DFT results

W substituting for Co in VCo3 (space group Pm-3m) (1 in 24) was studied in LDA, where its near-Fermi-level density of states (DOS, window half-width ≈ 0.4 eV) equals 1.070 states/eV per atom.

Within SG4, Zr substituting for Ti in Ti4Co7Ge6 (space group Im-3m) (1 in 8) is found to have a near-Fermi-level density of states (DOS, window half-width ≈ 0.4 eV) of 0.744 states/eV per atom.

Within r2SCAN+D3(BJ)-ATM, a neutral Al vacancy (V$_{Al}$) (next to 6 Al, 3 Cu and 3 Pt) in Al$_{2}$Cu$_{3}$Pt$_{2}$ (space group R3m) (28-atom simulation cell) is found to have a near-Fermi-level density of states (DOS, window half-width ≈ 0.4 eV) of 0.423 states/eV per atom.

Within r²SCAN, TaV2Ge6 (space group C222) is found to have a near-Fermi-level density of states (DOS, window half-width ≈ 0.4 eV) of 0.425 states/eV per atom.

Within vdW-DF2, CoAl$_{4}$ (space group C2/m) is found to have a near-Fermi-level density of states (DOS, window half-width ≈ 0.4 eV) of 0.337 states/eV per atom.

Within HSE06, a Mo dopant on a W site (Mo$_{W}$) in Pt$_{3}$W (space group P6$_{3}$/mmc) (1-in-6 replacement) is found to have a near-Fermi-level density of states (DOS, window half-width ≈ 0.4 eV) of 0.452 states/eV per atom.

Within HSEsol, a Pb dopant on a Sn site (Pb$_{Sn}$) in SnAl$_{4}$Pt$_{3}$La$_{2}$ (space group P-4m2) (1-in-4 replacement) is found to have a near-Fermi-level density of states (DOS, window half-width ≈ 0.4 eV) of 0.478 states/eV per atom.

WSiC$_{2}$ (space group R3m) was studied in rev-vdW-DF2, where its near-Fermi-level density of states (DOS, window half-width ≈ 0.4 eV) equals 0.414 states/eV per atom.

A Ni dopant on a Pt site (Ni$_{Pt}$) in AuPtCa$_{2}$ (space group Amm2) (1-in-6 replacement) was studied in r²SCAN, where its near-Fermi-level density of states (DOS, window half-width ≈ 0.4 eV) equals 0.379 states/eV per atom.

β-LiPb (space group Pm-3m) was studied in OFR2, where its near-Fermi-level density of states (DOS, window half-width ≈ 0.4 eV) equals 0.357 states/eV per atom.

Within GGA-PBEsol, FeNiSnO4 (space group Imma) is found to have a near-Fermi-level density of states (DOS, window half-width ≈ 0.4 eV) of 0.602 states/eV per atom, a spin polarization P close to the Fermi level of -37.27 % and a largest atomic spin magnetic moment of 3.272 μ_B.

Zr$_{5}$Ge$_{3}$O (space group P-31m) was studied in r²SCAN, where its near-Fermi-level density of states (DOS, window half-width ≈ 0.4 eV) equals 0.407 states/eV per atom.

Within r²SCAN, a neutral Al-on-Zr antisite (14-fold site) in Zr2Pd2Ag2InAl (space group P-4m2) (32-atom cell) is found to have a near-Fermi-level density of states (DOS, window half-width ≈ 0.4 eV) of 0.428 states/eV per atom.

Sc$_{5}$SiTe$_{5}$ (space group P-1) was studied in AM05, where its near-Fermi-level density of states (DOS, window half-width ≈ 0.4 eV) equals 0.316 states/eV per atom.

Within HSE06, Co$_{8}$WNbTa$_{2}$ (space group P3m1) (remark: doubtful: the cells may be in different spin or electronic states, so their differences needn't come from the stated change) is found to have a near-Fermi-level density of states (DOS, window half-width ≈ 0.4 eV) of 0.514 states/eV per atom, a spin polarization P close to the Fermi level of -7.42 % and a largest atomic spin magnetic moment of 2.177 μ_B.

Within LDA, AuYSi (space group P31m) is found to have a near-Fermi-level density of states (DOS, window half-width ≈ 0.4 eV) of 0.226 states/eV per atom.